Calculated properties

With r²SCAN+U, we obtain for titanium vanadium fluoride (TiVF₈) in #123 an E_f of -3.25 eV atom⁻¹.

With r²SCAN+rVV10, we obtain for RbRuBrF₅ in #2 a ρ_calc of 4.09 g cm⁻³, an E_hull (compound itself excluded from the hull) of 43 meV per atom and a cohesion energy of 3.78 eV atom⁻¹.